Simulation summary

Crystal & Space group & System & Method & Remark & Result \\
\hline
InAsO$_3$ & Pnma & - & PBE0 & - & static dielectric constant 13.5 \\
AlSiTe & R$\bar{3}$m & - & DFT (r2SCAN) & - & density 3.61 g/cm³; energy above competing phases 1 meV/atom; cohesive energy 3.82 eV/atom \\
NaSbTeO6 & P-31c & - & Boltzmann equation in r2SCAN & - & share of the lattice thermal conductivity that is tunnelling between modes at 300 K by the Boltzmann equation in r2SCAN 1.80 %; ratio of the best direction's lattice thermal conductivity to the worst's at 300 K by the Boltzmann equation in r2SCAN 10.15; lattice thermal conductivity in its worst direction at 300 K by the Boltzmann equation in r2SCAN 1.78 W/(m K); mean width of the phonons, as a share of their frequency, in r2SCAN at 300 K 1.3 %; mean lattice thermal conductivity in r2SCAN at 300 K 12.61 W/(m K) \\
(10$\bar{1}$)-oriented Sc$_6$Se$_5$S surface & C2/m & - & DFT (r2SCAN) & - & work function 2.94 eV \\
(0001)-oriented Sc$_4$N$_3$ surface & R$\bar{3}$m & - & DFT (r2SCAN) & - & work function 4.71 eV \\
Ti$_2$Cu$_2$La$_2$Ba$_2$O$_{11}$ & P4/mmm & - & DFT (r2SCAN) & - & magnetic moment 0.00 μB/atom \\
MoSi$_2$O$_6$ & C2/c & - & Boltzmann equation in r2SCAN+U & - & share of the lattice thermal conductivity that is tunnelling between modes at 300 K by the Boltzmann equation in r2SCAN+U 9.35 %; mean width of the phonons, as a share of their frequency, in r2SCAN+U at 300 K 2.0 % \\
Zn$_2$V & Cmmm & - & r2SCAN+rVV10 & - & bulk modulus 114 GPa \\
SmIn2Bi & P4/mmm & - & DFT (r2SCAN) & 4f levels left out & calculated band gap 0.00 eV \\
Sn$_2$Co$_3$ & Pnma & wavelength: 555, thickness: 200 & PBEsol, from the optical spectrum & - & plasma energy of the free electrons 1.79 eV \\
(010)-oriented CuGePS surface & Pca2$_1$ & - & DFT (r2SCAN) & - & surface energy 0.35 J/m2 \\
CuAlSeS & I212121 & - & DFT (r2SCAN) & - & lattice thermal conductivity in its best direction at 300 K by the Boltzmann equation in r2SCAN 5.20 W/(m K) \\
cubic SrSi$_2$ & - & temperature: 300 & DFT (r2SCAN) & - & share of the heat-carrying phonons' scattering that is by four-phonon collisions at 300 K by the Boltzmann equation in r2SCAN 7.9 %; free path beyond which half of the heat is carried at 300 K by the Boltzmann equation in r2SCAN 26.1 nm \\
Ca4ZnO5 & R-3m & temperature: 300 & DFT (r2SCAN) & - & lattice thermal conductivity along c at 300 K by the Boltzmann equation in r2SCAN 1.47 W/(m K) \\
Sr6YMn(BO3)6 & P-1 & - & Boltzmann equation in r2SCAN+U & - & share of the lattice thermal conductivity that is tunnelling between modes at 300 K by the Boltzmann equation in r2SCAN+U 20.43 %; mean width of the phonons, as a share of their frequency, at 300 K by the Boltzmann equation in r2SCAN+U 2.67 % \\
CuGe$_{12}$Si$_{16}$P$_3$ & P1 & - & r2SCAN, of the electrons alone, at long wavelengths & - & birefringence 0.085; refractive index 3.861 \\
(20$\bar{2}$1)-oriented CdOHBr surface & P6$_3$mc & - & r2SCAN+rVV10 & - & surface energy 0.44 J/m2 \\
Ga$_3$SrGe & I4mm & - & DFT-LDA & - & formation energy -0.42 eV/atom \\
Ga$_2$TeSe$_2$ & I4$_1$md & - & r2SCAN+rVV10 & - & lattice thermal conductivity along a at 300 K by the Boltzmann equation in r2SCAN 3.14 W/(m K); lattice thermal conductivity along b at 300 K by the Boltzmann equation in r2SCAN 3.14 W/(m K); lattice thermal conductivity along c at 300 K by the Boltzmann equation in r2SCAN 3.01 W/(m K); free path beyond which half of the heat is carried at 300 K by the Boltzmann equation in r2SCAN 97.9 nm; mean lattice thermal conductivity with one isotope of each element at 300 K by the Boltzmann equation in r2SCAN 3.15 W/(m K); share of the heat-carrying phonons' scattering that is by four-phonon collisions at 300 K by the Boltzmann equation in r2SCAN 14.0 % \\
Zn2Sn2SbAs3 & C2 & temperature: 300, mass of: Zn, mass: 9.0 & Boltzmann equation in r2SCAN+rVV10, with Zn's mass set to 9 & - & mean lattice thermal conductivity at 300 K by the Boltzmann equation in r2SCAN, with one element's mass changed 14.93 W/(m K); lattice thermal conductivity in its best direction at 300 K by the Boltzmann equation in r2SCAN, with one element's mass changed 16.21 W/(m K); lattice thermal conductivity in its worst direction at 300 K by the Boltzmann equation in r2SCAN, with one element's mass changed 14.27 W/(m K); ratio of the best direction's lattice thermal conductivity to the worst's at 300 K by the Boltzmann equation in r2SCAN, with one element's mass changed 1.14; mean lattice thermal conductivity with one isotope of each element at 300 K by the Boltzmann equation in r2SCAN, with one element's mass changed 15.45 W/(m K); mean width of the phonons, as a share of their frequency, at 300 K by the Boltzmann equation in r2SCAN, with one element's mass changed 0.54 % \\
InBa$_3$O & Imma & - & DFT (r2SCAN) & - & density 5.40 g/cm³; energy above competing phases -23 meV/atom; cohesive energy 3.67 eV/atom; states at Fermi level 0.68 per eV per atom \\
Lu2Hf2O7 & C2/m & (021) surface & DFT (r2SCAN) & - & surface energy 1.26 J/m2 \\
In$_5$AgSe$_8$ & P$\bar{4}$2m & - & AMSET without the carriers' screening of phonons (r2SCAN's bands fitted to HSE06's, with spin-orbit coupling) & - & share of polar phonons in the pure crystal's scattering of electrons at 600 K 97 %; ratio of the best axis's peak power factor with electrons at 600 K by AMSET to the worst axis's at that doping 1.1; peak power factor with electrons at 600 K by AMSET along the best axis 4.0 μW/(cm K²); conductivity with 10¹⁹ electrons per cm³ at 600 K by AMSET 138 S/cm; mobility with 10¹⁹ electrons per cm³ at 600 K by AMSET 86 cm²/(V s) \\
Y2Te3 & Fddd & temperature: 300 & Boltzmann equation in PET-MAD, on a structure that the potential relaxed and DFT didn't & - & mean lattice thermal conductivity at 300 K by the Boltzmann equation in a learned potential 2.33 W/(m K); lattice thermal conductivity in its best direction at 300 K by the Boltzmann equation in a learned potential 2.42 W/(m K); lattice thermal conductivity in its worst direction at 300 K by the Boltzmann equation in a learned potential 2.22 W/(m K); ratio of the best direction's lattice thermal conductivity to the worst's at 300 K by the Boltzmann equation in a learned potential 1.09; mean lattice thermal conductivity with one isotope of each element at 300 K by the Boltzmann equation in a learned potential 2.35 W/(m K); mean width of the phonons, as a share of their frequency, at 300 K by the Boltzmann equation in a learned potential 1.13 % \\
Mo$_2$CaO$_4$ & I$\bar{4}$m2 & - & r2SCANh & - & formation energy -2.23 eV/atom \\
kesterite SnBeCu$_2$S$_4$ & - & temperature: 300 & DFT (r2SCAN) & - & lattice thermal conductivity in its best direction at 300 K by the Boltzmann equation in r2SCAN 6.99 W/(m K); mean lattice thermal conductivity with one isotope of each element at 300 K by the Boltzmann equation in r2SCAN 7.02 W/(m K); share of the heat-carrying phonons' scattering that is by four-phonon collisions at 300 K by the Boltzmann equation in r2SCAN 13.1 %; free path beyond which half of the heat is carried at 300 K by the Boltzmann equation in r2SCAN 137.6 nm; lattice thermal conductivity along a at 300 K by the Boltzmann equation in r2SCAN 6.91 W/(m K); lattice thermal conductivity along b at 300 K by the Boltzmann equation in r2SCAN 6.91 W/(m K) \\
La5AsS4 & I4/mmm & - & DFT (r2SCAN) & - & formation energy -2.32 eV/atom \\
ZnMg$_4$Se$_5$ & R3m & - & DFT (r2SCAN) & - & density 3.62 g/cm³; energy above competing phases 14 meV/atom; cohesive energy 3.43 eV/atom \\
MnNa$_2$O$_3$ & C2/m & - & the spin-polarised Bethe-Salpeter equation (on G0W0's levels from HSE06) & - & energy of the lowest d-d exciton by the Bethe-Salpeter equation 2.51 eV \\
AlIn$_2$N$_3$ & Cmc2$_1$ & - & the Bethe-Salpeter equation for an X-ray absorption spectrum (on r2SCAN's bands) & at one of N's 2 sites & cross-section at the first peak of the N K edge by the Bethe-Salpeter equation 2.28 Mb \\
NiCa$_4$O$_6$ & R$\bar{3}$c & - & DFT (r2SCAN) & - & lattice thermal conductivity in its best direction at 300 K by the Boltzmann equation in r2SCAN 6.17 W/(m K) \\
InZn$_2$AgS$_4$ & I$\bar{4}$ & - & TASK & - & calculated excess of the least direct gap over the band gap in TASK 0.00 eV \\